With rMS-RPBEl, we obtain for Ni₆Ge₂Si [P6̄2m] a formation energy of -0.42 eV per atom.
With r2SCAN+D3(BJ), we obtain for Pt₃PdSe₈ [R3̄m] (in the unit cell of Pt₃PdS₈) a computed band gap of 0.00 eV.
Calculations on Co₃Pt₈ [C2/m] (in the unit cell of Co₃Ni₈) with DFT (PBEsol) yield a mean distance to the nearest neighbour of 2.366 Å and a mean distance from the Pt site to its 12 nearest neighbours of 2.462 Å.
With hybrid DFT (HSE06), we obtain for LiLa₂NbO₆ [R3] a formation energy of -3.21 eV per atom.
Calculations on RuCo6Ag3 [P3m1] with MACE-MPA-0 (machine-learned potential) yield an elastic constant C44 of 39.43 GPa, a Poisson's ratio (Hill average) of 0.323, a longitudinal speed of sound in a polycrystal of 4.937 km/s, a transverse speed of sound in a polycrystal of 2.525 km/s and an elastic Debye temperature of 353.4 K.
Calculations on Mo₂Ag₃Co₃ [Amm2] with DFT (PBEsol) yield a longest distance from Mo to its first shell of neighbours of 2.846 Å.
Calculations on YbI₂ [Pnnm] (sheared by +5.4% between the [001] and [100] axes) with hybrid DFT (HSE06) yield an onset of strong absorption (10 per μm) of 5.529 eV, a reflectance at 589 nm of 10.43 %, a refractive index at 589 nm of 1.954, an extinction coefficient at 589 nm of 0.000, a refractive index at 193 nm of 2.698 and an extinction coefficient at 193 nm of 1.066.
Calculations on YHf₂Al₄ [I4/mmm] with hybrid DFT (HSE06) (remark: doubtful: it includes the strain energy of another functional's geometry) yield a formation energy of -0.46 eV per atom.
With hybrid DFT (HSE06), we obtain for ScTa₅ [P6̄2m] (under 1 GPa pressure) a density of states within about 0.2 eV of the Fermi level of 0.763 states/eV per atom.
Calculations on Lu₂Co₃NiSi₄ [Ibam] (Ibam ordering, 50% unlike pairs) with BEEF-vdW yield a density of states within about 0.4 eV of the Fermi level of 0.648 states/eV per atom.
With DFT (PBEsol), we obtain for Pd₇Ge₃Si [P6̄m2] a computed band gap of 0.00 eV.
Calculations on HfCrNb₂C₄ [C2/m] (FM ordering) with DFT (r2SCAN) yield a computed band gap of 0.00 eV.
Calculations on Ru5RhPt2 [P3m1] (+2.25% uniaxial strain along [11-20]) with mBEEF yield a density of states within about 0.2 eV of the Fermi level of 1.005 states/eV per atom.
Calculations on NiAs-type TiTe [P63/mmc] with DFT (r2SCAN) yield a formation energy of -0.69 eV per atom.
Calculations on Re3Si [Pm-3n] with WC yield a formation energy of 0.24 eV per atom. Experiment gives Re3Si (phase not stated) a formation enthalpy of -12.6 kcal/mol (298 K).
Calculations on HfTaV₂O₈ [C2/m] with DFT (PBEsol) yield a density of states within about 0.4 eV of the Fermi level of 0.493 states/eV per atom, a spin polarisation near the Fermi level of 99.36 % and a largest spin moment on one atom of 1.427 μB.
With PET-OMat-S (machine-learned potential), we obtain for Zr₂Ti₃Ge₄ [P2₁/c] a bulk modulus of 127 GPa.
Calculations on MnCdNi₂ [I4/mmm] with DFT (r2SCAN) yield a volume of 13.4 Å³ per atom.
Calculations on Ni₅Co₂Sn [I4/mmm] with DFT (r2SCAN) yield an elastic constant C13 of 155.7 GPa, an elastic constant C33 of 269.8 GPa, an elastic constant C44 of 108.3 GPa, a largest spin moment on one atom of 2.035 μB and a Poisson's ratio (Hill average) of 0.325.
Calculations on InAl₅As₃P₃ [P3m1] (uniaxial strain ε = -2.25% along [112̄0]) with hybrid DFT (HSE06) yield a volume of 22.2 Å³ per atom.
Calculations on KInF₃ [R3] with hybrid DFT (HSE06) yield a computed smallest direct gap of 4.652 eV and a hole mass (harmonic mean over directions) of 2.398 m_e.
With PET-OMAD-S (machine-learned potential), we obtain for Ge₂SnC₂ [C2/m] (remark: doubtful: it relaxed to a cell whose proportions differ from the given one's by over 8%) a formation energy of 0.60 eV per atom.
With DFT (PBEsol), we obtain for Ta₂Co₆B [Fm3̄m] (FM ordering) a magnetic moment of 0.09 μB per atom.
With r2SCAN+rVV10, we obtain for CTe₂ [P4₂/mnm] (under 2 GPa pressure) a volume of 29.9 Å³ per atom.
Calculations on Rb₄IrS₄ [C2/m] (in the unit cell of Cs₄IrS₄) with vdW-DF-cx yield a magnetic moment of 0.31 μB per atom.
Calculations on Ag₃AsS₄ [Pmn2₁] (under 2 GPa pressure) with GLLB-SC yield a computed band gap of 1.55 eV.
Calculations on Pt₂Si₃ [P6₃/mmc] (under 8 GPa pressure) with PET-OMat-S (machine-learned potential) yield a volume of 15.5 Å³ per atom.
Calculations on C₄F₆ [R3̄m] with DFT-LDA yield a volume of 11.5 Å³ per atom.
Calculations on Ba₅BiAsO₂ [Cm] with SevenNet-0+D3(BJ) (machine-learned potential) yield a shear modulus (Hill average) of 15.23 GPa, a Young's modulus (Hill average) of 39.17 GPa, a Poisson's ratio (Hill average) of 0.286, a longitudinal speed of sound in a polycrystal of 3.021 km/s, a transverse speed of sound in a polycrystal of 1.654 km/s and an elastic Debye temperature of 170.8 K.
Calculations on CaMn2O5 [Pmmn] (+3% uniaxial strain along [001]) with PBEsol+U yield a largest spin moment on one atom of 2.946 μB.
Calculations on ordered InP₀.₈₇₅Sb₀.₁₂₅ [P4̄m2] with hybrid DFT (HSE06) yield a formation energy of -0.29 eV per atom.
Calculations on C22H32S4 [P-1] with r2SCAN+D3(BJ) yield a hole mass (harmonic mean over directions) of 2.025 m_e, a shear modulus (Hill average) of 3.70 GPa, a Young's modulus (Hill average) of 10.08 GPa and a Poisson's ratio (Hill average) of 0.360.